Calculated properties

When an Al atom (bonded to 3 O at 1.67 to 1.78 Å and 1 F at 1.76 Å; bonded to the added F; 1.2 Å into the amorphous Al2O3 from the interface) at an O vacancy with added 2 F (charge 0; 1.8 Å into the amorphous Al2O3 from the interface) in a stack of amorphous SiO$_2$ capped with amorphous Al$_2$O$_3$ is calculated with r²SCAN ΔSCF on HSE06 geometries (remark: atoms' shifts narrowly missed their lab check; one small model of the interface; includes a wider rearrangement of the stack; the frozen core made Al's shifts 12% off in test molecules), the Al 2p BE shift (reference: mean peak position inside the amorphous Al$_2$O$_3$, defect absent) is 0.80 eV.
We ran PBEsol ΔSCF on HSE06 geometries on an Al atom (bonded to 3 N at 1.87 to 1.90 Å; 1.9 Å from the defect's centre; 6.2 Å into the Al0.25Ga0.75N from the interface at the N face (000-1) of GaN) at an N vacancy (charge 0; spin moment 1 μB; 6.1 Å into the Al0.25Ga0.75N from the interface at the Ga face (0001) of GaN) in a stack of Al$_{0.25}$Ga$_{0.75}$N coherently grown on (0001)-oriented GaN (remark: atoms' shifts narrowly missed their lab check; one small model of the interface; the alloy is an ordered stand-in; the mean of any spin-split line; includes a move of the unpaired electrons, which photoemission may not show; the frozen core made Al's shifts 12% off in test molecules) and found that its Al 2p binding energy shift with respect to the same atom without the defect is 0.04 eV.
When substitutional Al on the Hf site adjacent to substitutional Nb on the Hf site in m-HfO$_2$ (charge 0, atom: Al with 6 O at 1.85 to 2.07 Å, part of the defect) is calculated with HSE06 ΔSCF on r²SCAN geometries (remark: such values missed their lab check, which had only other elements), the ΔE$_B$(Al 2p) relative to Al_Hf (q = -1) is 0.13 eV.
When an Al atom (bonded to 1 H at 1.66 Å and 5 O at 1.80 to 2.01 Å; bonded to the added H; 3.6 Å into the amorphous Al2O3 from the interface at the N face (000-1) of GaN) at interstitial H (charge -1; 3.2 Å into the amorphous Al2O3 from the interface at the N face (000-1) of GaN) in a stack of Al$_2$O$_3$/GaN(0001) is calculated with r²SCAN ΔSCF on HSE06 geometries (remark: atoms' shifts narrowly missed their lab check; one small model of the interface; the glass has partly ordered; includes a wider rearrangement of the stack; the frozen core made Al's shifts 12% off in test molecules), the Al 2p BE shift (reference: mean peak position inside the amorphous Al$_2$O$_3$, defect absent) is -1.12 eV.